{"formula": "YNi2Sb2", "sg": "P4/nmm", "xc": "r2SCAN", "average volume of yttrium atoms by Bader partitioning [Å3]": 16.6, "average volume of nickel atoms by Bader partitioning [Å3]": 15.4, "average volume of antimony atoms by Bader partitioning [Å3]": 24.3}